Calculated properties

r²SCAN gives a ZnSc2Se4(111) slab (space group Fd-3m) (terminated by a half layer of Sc over Zn) a tensile surface stress averaged over directions of -0.3 N/m.

r²SCAN predicts that a BeB12C2(10-14) slab (space group R-3m) (terminated by a half layer of Be over 3 B) has a tensile surface stress averaged over directions of -0.5 N/m.

r2SCAN+rVV10 gives a Cs2MnSnTe4(001) slab (space group Fddd) (terminated by Cs over 2 Te) a tensile surface stress averaged over directions of 0.1 N/m.

r2SCAN+U gives the (100) surface of VWO4 (space group I41md) (ending in O over VWO2) a tensile surface stress averaged over directions of 2.2 N/m.

r²SCAN gives the (20-1) surface of Er3CoSi3 (space group C2/m) (ending in Er over Er2Si) a tensile surface stress averaged over directions of 1.1 N/m.

r²SCAN gives an YPdGa2(001) slab (space group Cmcm) (terminated by Ga over YPd) a tensile surface stress averaged over directions of 1.0 N/m.

r2SCAN+rVV10 gives a C10H8ClMnN3O2(100) slab (space group P-1) (terminated by 2 H over H) a tensile surface stress averaged over directions of 0.0 N/m.

r²SCAN predicts that a Zr3CN2(10-11) slab (space group P-3m1) (terminated by a half layer of Zr over N, Zr and C) has a tensile surface stress averaged over directions of 1.2 N/m.

r2SCAN+rVV10 predicts that a Bi2Te3-type indium sesquitelluride(10-11) slab (terminated by Te over In and Te) has a tensile surface stress averaged over directions of -0.2 N/m.

r²SCAN gives the (100) surface of Eu3Ag2 (space group P4/mbm) (ending in half a plane of Eu over Ag) a tensile surface stress averaged over directions of 0.4 N/m.

r²SCAN gives a LaNi2Ge2(101) slab (space group I4/mmm) (terminated by a half layer of La over Ni) a tensile surface stress averaged over directions of 0.7 N/m.

r²SCAN predicts that a NbSiSb(100) slab (space group P4/nmm) (terminated by a half layer of NbSiSb over NbSiSb) has a tensile surface stress averaged over directions of 1.3 N/m.

r²SCAN gives the (10-10) surface of Au2Ga2Sn (space group P63/mmc) (ending in half a plane of Sn over AuGa) a tensile surface stress averaged over directions of -0.8 N/m.

r²SCAN predicts that an YScS3(121) slab (space group Pnma) (terminated by S over 2 S, S and S) has a tensile surface stress averaged over directions of 0.9 N/m.

r²SCAN gives a SrMg2Pt(100) slab (space group Cmcm) (terminated by SrMg2Pt over SrMg2Pt) a tensile surface stress averaged over directions of 0.7 N/m.

r2SCAN+rVV10 predicts that a CsCu2Sc3Te6(20-1) slab (space group C2/m) (terminated by a half layer of Cs over Te) has a tensile surface stress averaged over directions of 0.2 N/m.

r²SCAN gives a Sc3SeS2(011) slab (space group Immm) (terminated by a half layer of Se over Sc) a tensile surface stress averaged over directions of 1.5 N/m.

r²SCAN gives a modified-fluorite ruthenia(100) slab (terminated by O over Ru) a tensile surface stress averaged over directions of -0.4 N/m.

r²SCAN predicts that a 9R copper(0001) slab (terminated by Cu over Cu) has a tensile surface stress averaged over directions of 1.9 N/m.

r2SCAN+rVV10 predicts that the (201) surface of Ba5Sb4 (space group Cmce) (ending in half a plane of Ba over Ba and 2 Sb) has a tensile surface stress averaged over directions of 0.1 N/m.

r²SCAN gives a V3C2(01-12) slab (space group R-3c) (terminated by V over C) a tensile surface stress averaged over directions of 3.4 N/m.

r²SCAN gives the (10-10) surface of Nb2GaC MAX phase (space group P63/mmc) (ending in half a plane of C over Nb2Ga) a tensile surface stress averaged over directions of 0.6 N/m.

r²SCAN predicts that a PrPtAl(001) slab (space group Pnma) (terminated by Pr over Pt) has a tensile surface stress averaged over directions of 2.8 N/m.

r2SCAN+rVV10 gives the (101) surface of AgTa2F12 (space group P-1) (ending in 2 F over F) a tensile surface stress averaged over directions of 0.2 N/m.

r²SCAN predicts that the (11-1) surface of Cu2O (space group P21/m) (ending in half a plane of Cu over O) has a tensile surface stress averaged over directions of 0.1 N/m.

r²SCAN predicts that a Fe2AlGe(001) slab (space group P4/mmm) (terminated by a half layer of Fe over AlGe) has a tensile surface stress averaged over directions of -1.0 N/m.

r²SCAN predicts that the (101) surface of TbRu2Ge2 (space group I4/mmm) (ending in half a plane of Tb over Ru) has a tensile surface stress averaged over directions of 0.4 N/m.

r²SCAN predicts that a Sc3Se4(001) slab (space group C2/m) (terminated by Se over Sc) has a tensile surface stress averaged over directions of 0.2 N/m.

r2SCAN+rVV10 gives a boron disulfide(100) slab (space group P21/c) (terminated by S over 2 S) a tensile surface stress averaged over directions of 0.0 N/m.

r²SCAN gives a Ge3O4(110) slab (space group Pbam) (terminated by Ge over O) a tensile surface stress averaged over directions of -0.8 N/m.

r2SCAN+rVV10 predicts that a CaIn2As2(10-11) slab (space group R-3m) (terminated by a half layer of Ca over As) has a tensile surface stress averaged over directions of -0.1 N/m.

r²SCAN gives a Tl2TiO3(100) slab (space group Pnma) (terminated by O over TlO) a tensile surface stress averaged over directions of -0.1 N/m.